Simulation summary

We ran LAK + Boltzmann transport on Pnma Rh2Si(010) with 7.5 O atoms per nm², deposited at random and annealed (averaged over 2 independent structures, in-plane cell area 80 Å²) (remark: the same calculation in r2SCAN missed its lab check on pure metals; a wider cell would probably scatter more) and found that its complement of the specularity parameter, 1 - p (0 for specular scattering) is 0.662, its current-direction-averaged slope of film resistivity versus inverse thickness per surface, thick-film limit is 15.87 μΩ cm nm, its surface-scattering contribution to the resistivity–thickness product per surface, thick-film limit, current along [100] is 21.26 μΩ cm nm and its surface-scattering contribution to the resistivity–thickness product per surface, thick-film limit, current along [001] is 10.47 μΩ cm nm.
When fcc Al(111) roughened by a half-monolayer strip of its own atoms between two straight steps (steps about 14.7 Å apart, 83 Å² surface cell) is calculated with PBEsol + Boltzmann transport (remark: the same calculation in r2SCAN missed its lab check), the complement of the specularity parameter, 1 - p (0 for specular scattering) is 0.623, the current-direction-averaged slope of film resistivity versus inverse thickness per surface, thick-film limit is 5.56 μΩ cm nm, the per-surface coefficient of the 1/thickness term in thick-film resistivity along [10-1], parallel to the step edges is 4.39 μΩ cm nm and the Δρ·d per surface (thick-film limit, current along [1-21], across the steps) is 6.74 μΩ cm nm.
When Al-terminated θ-CuAl2(110) with 8.0 F atoms per nm², deposited at random and annealed (mean of 2 samples, cut with its top layer 1.35 Å above the next (Al) layer, termination variant 1, 163 Å² surface cell) is calculated with PBEsol + Boltzmann transport (remark: the same calculation in r2SCAN missed its lab check on pure metals), the complement of the specularity parameter, 1 - p (0 for specular scattering) is 0.701, the current-direction-averaged slope of film resistivity versus inverse thickness per surface, thick-film limit is 8.75 μΩ cm nm, the surface-scattering contribution to the resistivity–thickness product per surface, thick-film limit, current along [001] is 7.94 μΩ cm nm and the surface-scattering contribution to the resistivity–thickness product per surface, thick-film limit, current along [1-10] is 9.55 μΩ cm nm.
We ran PBEsol + Boltzmann transport on hcp Ru(11-20) with 7.5 O atoms per nm², deposited at random and annealed (mean of 2 samples, 80 Å² surface cell) (remark: the same calculation in r2SCAN missed its lab check) and found that its complement of the specularity parameter, 1 - p (0 for specular scattering) is 0.818, its current-direction-averaged slope of film resistivity versus inverse thickness per surface, thick-film limit is 6.33 μΩ cm nm, its surface-scattering contribution to the resistivity–thickness product per surface, thick-film limit, current along [0001] is 3.57 μΩ cm nm and its surface-scattering contribution to the resistivity–thickness product per surface, thick-film limit, current along [1-100] is 9.09 μΩ cm nm.
When bcc Mo(110) with one adsorbed Ta atom per cell (112 Å² surface cell) is calculated with r²SCAN + Boltzmann transport (remark: this method missed its lab check), the complement of the specularity parameter, 1 - p (0 for specular scattering) is 0.429, the current-direction-averaged slope of film resistivity versus inverse thickness per surface, thick-film limit is 4.52 μΩ cm nm, the surface-scattering contribution to the resistivity–thickness product per surface, thick-film limit, current along [001] is 5.38 μΩ cm nm, the surface-scattering contribution to the resistivity–thickness product per surface, thick-film limit, current along [1-10] is 3.65 μΩ cm nm, the diffuse scattering cross section per defect is 36.2 Å² and the rise in ρd above the clean-surface value, normalised to one defect per nm² is 3.82 μΩ cm nm.
When clean, flat Si-terminated C49-ZrSi₂(110) surface (surface termination: first layer 0.37 Å above second layer ((Si)), primitive in-plane cell) is calculated with r²SCAN + Boltzmann transport (remark: this method missed its lab check on pure metals), the complement of the specularity parameter, 1 - p (0 for specular scattering) is 0.692, the current-direction-averaged slope of film resistivity versus inverse thickness per surface, thick-film limit is 39.34 μΩ cm nm, the surface-scattering contribution to the resistivity–thickness product per surface, thick-film limit, current along [001] is 25.96 μΩ cm nm, the surface-scattering contribution to the resistivity–thickness product per surface, thick-film limit, current along [1-10] is 52.69 μΩ cm nm, the 1 - p, unrelaxed (0 for a specular surface) is 0.677 and the fully diffuse value of one surface's contribution to (ρ − ρ0)d in a thick film is 56.89 μΩ cm nm.
We ran PBEsol + Boltzmann transport on bcc W(110) roughened by 0.5 monolayer of its own atoms on random lattice sites (averaged over 2 independent structures, in-plane cell area 114 Å²) (remark: the same calculation in r2SCAN missed its lab check) and found that its complement of the specularity parameter, 1 - p (0 for specular scattering) is 0.725, its current-direction-averaged slope of film resistivity versus inverse thickness per surface, thick-film limit is 9.73 μΩ cm nm, its surface-scattering contribution to the resistivity–thickness product per surface, thick-film limit, current along [001] is 12.04 μΩ cm nm and its surface-scattering contribution to the resistivity–thickness product per surface, thick-film limit, current along [1-10] is 7.42 μΩ cm nm.
When MnP-type PdSi(010) roughened by a half-monolayer strip of its own atoms between two straight steps (steps about 12.3 Å apart, 137 Å² surface cell) is calculated with LAK + Boltzmann transport (remark: the same calculation in r2SCAN missed its lab check on pure metals), the complement of the specularity parameter, 1 - p (0 for specular scattering) is 0.763, the current-direction-averaged slope of film resistivity versus inverse thickness per surface, thick-film limit is 17.28 μΩ cm nm, the per-surface coefficient of the 1/thickness term in thick-film resistivity along [100], parallel to the step edges is 10.68 μΩ cm nm and the Δρ·d per surface (thick-film limit, current along [001], across the steps) is 23.77 μΩ cm nm.